Simulation summary

Calculations on an oxygen atom occupying an arsenic lattice site in GaAs (within the RTA at T = 300 K, neutral charge state, spin S = 1/2, off-site oxygen, concentration 1x10^20 cm^-3) with PBEsol (partly with r2SCAN force constants) + T-matrix and Boltzmann transport (remark: the same calculation in r2SCAN missed its lab check; leaves out scattering by the defect's spin or reorientation; rough, as it relaxed to another structure than r2SCAN's; that move may be an artifact of one k-point) yield an upper cutoff frequency for 50% of the cumulative phonon thermal conductivity of 1.4 THz and a phonon MFP at 50% thermal conductivity accumulation of 200 nm. With r2SCAN, we obtain for an O atom (bonded to 1 In and 3 Zn at 1.91 to 2.30 Å) in amorphous InGaZnO$_4$ cooled from the melt at 270 K/ps (non-defective cell, melt-quench realization 4) (remark: such values missed their lab check; a learned potential made the glass) a ¹⁷O quadrupolar coupling constant C_Q of 3.52 MHz and an EFG asymmetry parameter η of 0.62. With RPBE-D3//r2SCAN+rVV10, we obtain for atomic H adsorbed on fluorinated monoclinic HfO2(-111), with 18.3 F per nm² (0.76 adsorbates per nm²) (remark: not checked against measurements; the surface is metastable, as it has a lower form; a bond of the surface opens) an E$_{ad}$ (negative values indicate attraction to the surface) of -0.70 eV and an energy of adsorption from half an isolated H$_2$ molecule of 1.59 eV. Calculations on the reaction step from MoO$_2$Cl$_2$* and BH$_2$* to MoO$_2$Cl* and BH$_2$Cl* on the Mo(321) facet with harmonic transition-state theory on rev-vdW-DF2 (remark: this method missed its lab check on barriers; only an estimate, as no saddle converged; further bonds break past the saddle) yield a log10(k$_f$/s⁻¹) at 200 °C, per site at unit coverages of -4.0, a log10(k$_f$/s⁻¹) at 300 °C, per site at unit coverages of -1.1, a log10(k$_f$/s⁻¹) at 400 °C, per site at unit coverages of 1.0 and a log10 of the reverse rate constant in s⁻¹ at 300 °C, per site at unit coverages of 7.0. Calculations on Al$_{0.67}$Sc$_{0.33}$N in the flat-layer P6_3/mmc-type hexagonal structure (planarity imposed), with Mg on 2.08% and Hf on 2.08% of cation sites (σ = 0, single SQS configuration, Al$_{30}$Sc$_{16}$HfMgN$_{48}$) with LDA (remark: not checked against measurements) yield an a lattice parameter of 3.421 Å and a lattice constant c of 4.249 Å. Calculations on one fluorine atom captured by a single vacancy in Co [Fm$\bar{3}$m, #225] (ferromagnetic host with equilibrated vacancies, in 1 bar HF + 1 bar H$_2$, compound phases excluded) with RPBE (remark: not checked against measurements) yield a base-10 logarithm of the solid solubility of fluorine at 100 °C in atoms per matrix atom of -49.2, a base-10 logarithm of the solid solubility of fluorine at 400 °C in atoms per matrix atom of -28.6 and a base-10 logarithm of the solid solubility of fluorine at 800 °C in atoms per matrix atom of -18.9. With r2SCAN+rVV10, we obtain for an inhibitor layer of butanoic acid (bound by nPrCOOH → C4H7O* + O* + ½ H2) on bare tungsten(110) (0.7 molecules per nm² in a 1.48 nm² surface cell) (remark: the first product reacted further) a van der Waals footprint of the molecules as a fraction of the surface area of 0.22, a diameter of the largest opening between the molecules of 9.3 Å and a mean height of the topmost atoms of the molecules above the surface of 5.1 Å. Calculations on RuO4 adsorbed on a full inhibitor layer of benzenethiol (bound by PhSH → C6H5S* + ½ H2; 5.4 per nm²) on bare Cu(111) (1.48 nm² cell) with transition-state theory on optB88-vdW//r2SCAN+rVV10 (remark: not checked against measurements; the adsorbed precursor is ionized, so this holds only at about one per cell; with estimated vibrations) yield an activation energy for molecular desorption from the Arrhenius equation at 250 °C of 0.83 eV, a log10 of the rate constant for non-dissociative desorption in s⁻¹ at 150 °C of 5.5, a log10 of the rate constant for non-dissociative desorption in s⁻¹ at 250 °C of 7.4 and a log10 of the rate constant for non-dissociative desorption in s⁻¹ at 350 °C of 8.7. With LC-ωPBE-D3(BJ)/SMD//B3LYP-D4, we obtain for the aqueous cleavage of the Si-O bond of Si(OSiH3)2(OH)-OH (a cluster model of SiO2) by F⁻ (3 further explicit waters, etchant at 1 mol/L, associative path) (remark: this method missed its lab check; the change with temperature is unreliable) a log10 of the pseudo-first-order Eyring rate constant per bond in s⁻¹ at 80 °C and 1 mol/L etchant of -3.5. Calculations on In-doped SiGe (F-43m, 3.7×10²⁰ cm⁻³, 1.56% of Ge sites substituted) (ordered alloy, periodic dopants in charge state q = 0, undoped lattice parameters from r2SCAN, w/o SOC) with r2SCAN (remark: the same calculation in HSE06 missed its lab check) yield a calculated doping-induced band gap change between the host-like band edges of -0.079 eV. Calculations on CF2 adsorbed on dried amorphous SiO2, with strained, exposed Si and 1.4 free OH per nm² (coverage 0.69 per nm², intact) with r2SCAN+rVV10 (remark: one small patch, and a learned potential made the glass; the surface is metastable, as it has a lower form; at best metastable, as a reacted form is lower in r2SCAN+rVV10) yield a surface deformation energy of 0.02 eV, an E(adsorbate in adsorbed geometry) − E(relaxed free adsorbate) of 0.01 eV, an E$_{int}$ between the deformed adsorbate and surface of -0.45 eV, a nonlocal dispersion contribution to the adsorption energy of -0.12 eV, a change in zero-point energy upon adsorption of 0.04 eV and a highest harmonic wavenumber of the adsorbate of 1259 1/cm. Calculations on the boron–vacancy pair in Si (charge 0, spin 1/2, about Cs symmetry, nucleus: Si with 3 Si at 2.34 Å, with the most spin) with HSE06 yield an atomic spin population (Voronoi partitioning) of 0.538 electrons, a N$_s$↑ − N$_s$↓ in the atom's PAW sphere of 0.035 electrons, a l = 1 component of the spin population in the atom's PAW sphere of 0.177 electrons and a N$_d$↑ − N$_d$↓ in the atom's PAW sphere of -0.002 electrons. With B2GP-PLYP-D3(BJ)//ωB97X-D3(BJ), we obtain for dissociative electron attachment to gas-phase NI$_3$ giving NI$_2$⁻ (a weakly bound complex of fragments) + I (remark: not checked against measurements) a thermochemical threshold at 0 K of -1.27 eV. Calculations on gaseous SiN⁺ (triplet, cation of: silicon mononitride) with B2GP-PLYP-D3(BJ)//ωB97X-D3(BJ) (remark: the singlet is spin-contaminated, so the true gap is probably about twice this) yield an E$_{el}$(S = 0) − E$_{el}$(S = 1) of 0.52 eV. With CCSD(T) with measured sublimation enthalpies, we obtain for the reaction Rh(EtCp)(chd)(g) + 9/2 CH3CH(CH3)OH(g) → Rh(s) + 9/2 CH3C(CH3)O(g) + 13/2 C2H4(g) (chd: 1,3-cyclohexadiene) a ΔH_298K for the reaction of 4.39 eV. Calculations on one CH4 molecule in Si$_{42}$C$_{10}$O$_{64}$ model of amorphous silicon oxycarbide containing 9 at.% carbon and no hydrogen (at one cell's limiting aperture, a ring window of 9 Si and 9 O atoms, centered 2.44 Å from the closest atom of the undeformed glass, nearest contact H–O 2.21 Å) with transition-state theory on r2SCAN+rVV10 (remark: not checked against measurements; the glass is a bond-switching model; uncertain by an order of magnitude or more; a real film may be far more permeable) yield a cell-specific log10 permeability (mol/(m s Pa), dilute gas, T = 200 °C) of -22.9, a cell-specific log10 permeability (mol/(m s Pa), dilute gas, T = 400 °C) of -20.6 and a cell-specific log10 permeability (mol/(m s Pa), dilute gas, T = 900 °C) of -18.0. With r2SCAN-D4/SMD//B3LYP-D4, we obtain for the transformation of HCl plus Si(OH)(NHSiH$_3$)$_3$ into SiH$_3$(NH$_2$) plus SiCl(OH)(NHSiH$_3$)$_2$ under aqueous conditions (in pure water, 1 M undissociated molecules, continuum solvation only) (remark: checked against only a few measurements) a reaction free energy at 25 °C of -33.4 kJ/mol. With r2SCAN, we obtain for an O atom (bonded to 4 Ga; 3.74 Å from the defect) at an O vacancy holding two H (charge +2; as one H on metal and a hydroxyl; the missing O was bonded to 3 Ga; nearest metals Ga at 1.8 Å, Ga at 1.8 Å, Ga at 2.6 Å, Ga at 3.1 Å and Ga at 3.5 Å) in amorphous Ga2O3 (remark: such values missed their lab check; a learned potential made the glass; the sign means little, as η is near 1) a ¹⁷O quadrupolar coupling constant C_Q of 2.79 MHz and an EFG asymmetry parameter η of 0.94. With RPBE ΔSCF on r2SCAN+rVV10 geometries, we obtain for an Al atom (bonded to 3 Cl) of gaseous aluminium trichloride (AlCl3) (isolated molecule) (remark: its lab check passed, but lacked some of these elements; its calibration, in a metal, may not carry over) an Al 2p3/2 binding energy (referenced to the vacuum level, calibrated to one measured line) of 82.39 eV. Calculations on a freestanding (101)-oriented ZrO$_2$ thin film 12 cation layers thick, cut from the ferroelectric orthorhombic Pca2_1 phase (polar axis along c, clean surfaces, labeled by the as-cut polarization) with r2SCAN+rVV10 (remark: not checked against measurements; the film left that phase as it relaxed, and what it became depends on the search) yield a d_1,2 (cation layers numbered from the P+ surface) of 1.501 Å, a d_2,3 (cation layers numbered from the P+ surface) of 2.047 Å, a d_3,4 (cation layers numbered from the P+ surface) of 1.762 Å, a d_4,5 (cation layers numbered from the P+ surface) of 1.834 Å, a d_5,6 (cation layers numbered from the P+ surface) of 1.808 Å and a d_6,7 (cation layers numbered from the P+ surface) of 1.814 Å. With r2SCAN, we obtain for interstitial fluorine (F$_{i}$) diffusion in Pd$_2$Si [P$\bar{6}$2m, #189] (at the highest-energy saddle point for 3D diffusion, F coordinated by 1 Si) a vibrational quantum of F for the lower of two modes orthogonal to the reaction coordinate (rigid host) of 41 meV and an upper local-mode energy ħω_⊥ of fluorine transverse to the path (frozen host) of 63 meV. Calculations on interstitial C in β-Si3N4 [P63/m] (charge -2, on the N site with 3 Si at 1.73 to 1.74 Å, atom: Si with 3 N at 1.72 to 1.74 Å and 1 C at 1.80 Å, 1.8 Å from the defect) with r2SCAN ΔSCF (remark: such values missed their lab check; the frozen core may make Si's shifts 10 to 20% too large) yield a ΔBE(Si 2p) vs. defect-free bulk of -1.67 eV, an initial-state component of the silicon 2p XPS chemical shift, referenced to the defect-free host of -1.51 eV and a ΔE$_B$(Si 2p) due to final-state effects (vs. the pristine host) of -0.16 eV. Calculations on the dissociation of MoOF$_2$ into MoF$_2$ and O in the gas phase with PBE0-D3(BJ)//ωB97X-D3(BJ) (remark: not checked against measurements) yield a bond dissociation energy at 0 K of 6.55 eV. Calculations on [Cu(C$_5$H$_5$N)(H$_2$O)$_4$]²⁺ in aqueous solution (square pyramidal, doublet, ligand bound by 1 ring N; ligand, in any protonation state: pyridine) with B3LYP-D4/C-PCM with no outer waters yield a distance from the most positive H to its bonded O atom of 0.973 Å, a zero-point energy (ZPE) of 498.4 kJ/mol and a coordination number of copper of 5.